Crystal & System & Functional & Remark & ΔE$_{seg}$ (bulk Ru substitutional reference, negative = exothermic segregation) [eV] \\
\hline
Sn at the (21-31) twin boundary in hcp Ru & substituting for Ru 2.4 Å from the boundary plane, one solute atom per 0.93 nm² & r2SCAN & this method missed its lab check & -0.60 \\